Simulation summary

Ta$_2$HfN [P4/nmm] by AM05 (remark: doubtful: it includes the strain energy of another functional's geometry) → formation energy -0.85 eV/atom
GaInSbAs [P4/nmm] by DFT-PBEsol → formation energy 0.00 eV/atom
Al$_4$AuSi [P4/mmm] by DFT-PBEsol → formation energy -0.18 eV/atom
HfSTe [P3m1] by HSE06+D3(BJ) → formation energy -1.41 eV/atom
VMnGa2 [F-43m] by DFT-HSE06 (remark: doubtful: a missing or small moment may come from starting with too little spin, or none) → formation energy 0.44 eV/atom
Zn$_3$PbSe$_4$ [R3m] by DFT (LDA) → formation energy -0.53 eV/atom
Zn$_4$MgSe$_2$Te$_3$ [I$\bar{4}$m2] by DFT-r2SCAN → formation energy -0.79 eV/atom
Sr$_2$CaBr$_6$ [R$\bar{3}$m] by r²SCAN+rVV10 → formation energy -2.54 eV/atom
scheelite-type barium tungstate by DFT-PBEsol → formation energy -2.70 eV/atom [experimental value: formation enthalpy = -407.7 kcal/mol (298 K)]
In$_8$PAs$_3$Sb$_4$ [R3m] by DFT-PBEsol → formation energy -0.10 eV/atom
CsH$_2$PO$_3$S [Cm] by TPSS (remark: doubtful: it includes the strain energy of another functional's geometry) → formation energy -1.49 eV/atom
AuNbTiMn [P4mm] by DFT-r2SCAN → formation energy -0.25 eV/atom
Ti$_3$Ge [I4/mmm] by BEEF-vdW → formation energy -0.37 eV/atom
La2NiSi [R3m] by AM05 → formation energy -0.54 eV/atom
tetragonal barium metaplumbate by DFT (LDA) → formation energy -2.08 eV/atom
Nb$_2$Zr$_3$HfN$_6$ [P$\bar{6}$m2] by PET-MAD-S 1.6 (machine-learned potential) → formation energy -1.76 eV/atom
HfTiPd4Al2 [P-6m2] by DFT-PBEsol → formation energy -0.77 eV/atom
Al$_4$Cu$_3$Ti [P4/mmm] by DFT-HSE06 → formation energy -0.24 eV/atom
AgY$_2$Mg [Fm$\bar{3}$m] by DFT-PBEsol → formation energy -0.17 eV/atom
LaSc2Cu [P4mm] by SevenNet-l3i5 (machine-learned potential) → formation energy -0.10 eV/atom
PtHf$_2$Se$_4$Te$_2$ [P3m1] by r²SCAN+rVV10 → formation energy -1.06 eV/atom
PbCs$_2$Cl$_2$Br$_2$ [I4/mmm] by mBEEF → formation energy -1.82 eV/atom
InMgF$_6$ [Fm$\bar{3}$m] by DFT (LDA) → formation energy -2.61 eV/atom
Al2Ga2S5Se [C2] by DFT-r2SCAN → formation energy -0.89 eV/atom